DFT results

| Formula | Symmetry | Theory | Result |
|---|---|---|---|
| Ga₃GePtRhSc₃ | P6̄ | r2SCAN | nearest neighbours (Rh–Ga) 2.56 Å; nearest neighbours (Pt–Ga) 2.58 Å; nearest neighbours (Ga–Ge) 2.68 Å; nearest neighbours (Sc–Pt) 2.80 Å |
| Cs4Zr6BBr17 | P-421m | r²SCAN+rVV10 | nearest neighbours (Zr–B) 2.33 Å; nearest neighbours (Zr–Br) 2.68 Å; nearest neighbours (Cs–Br) 3.37 Å |
| PbSmCuSe3 | Cmcm | r²SCAN+rVV10 | nearest neighbours (Cu–Se) 2.45 Å; nearest neighbours (Sm–Se) 2.89 Å; nearest neighbours (Pb–Se) 3.10 Å |
| FeRbSe₃Yb | Cmcm | r²SCAN+rVV10 | nearest neighbours (Fe–Se) 2.37 Å; nearest neighbours (Yb–Se) 2.83 Å; nearest neighbours (Rb–Se) 3.45 Å |
| C10H19N2O5P | P-1 | r²SCAN+rVV10 | nearest neighbours (H–O) 1.01 Å; nearest neighbours (H–N) 1.03 Å; nearest neighbours (C–H) 1.08 Å; nearest neighbours (C–N) 1.31 Å; nearest neighbours (C–O) 1.32 Å; nearest neighbours (P–O) 1.51 Å |
| IrMg₃Pt₂ | Cmmm | r2SCAN | nearest neighbours (Mg–Ir) 2.67 Å; nearest neighbours (Mg–Pt) 2.68 Å |
| Ge₄Ir₃Mg₂Pt | P4̄m2 | r2SCAN | nearest neighbours (Ir–Ge) 2.41 Å; nearest neighbours (Pt–Ge) 2.48 Å; nearest neighbours (Mg–Ir) 3.05 Å |
| Rb2AmTe3O12 | R-3m | r2SCAN | nearest neighbours (Te–O) 1.88 Å; nearest neighbours (Am–O) 2.19 Å; nearest neighbours (Rb–O) 3.14 Å |
| CoGeHf₄ | I422 | r2SCAN | nearest neighbours (Co–Ge) 2.69 Å; nearest neighbours (Hf–Ge) 2.77 Å |
| CoCu₂Pt₃ | Cmmm | r2SCAN | nearest neighbours (Co–Pt) 2.62 Å; nearest neighbours (Pt–Cu) 2.63 Å |
| Co₂GeZr₅ | I4/mcm | r2SCAN | nearest neighbours (Co–Co) 2.53 Å; nearest neighbours (Zr–Co) 2.59 Å; nearest neighbours (Zr–Ge) 2.87 Å |
| Cl₈CsIn₂Rb | I4̄ | r²SCAN+rVV10 | nearest neighbours (In–Cl) 2.38 Å; nearest neighbours (Rb–Cl) 3.34 Å; nearest neighbours (Cs–Cl) 3.43 Å |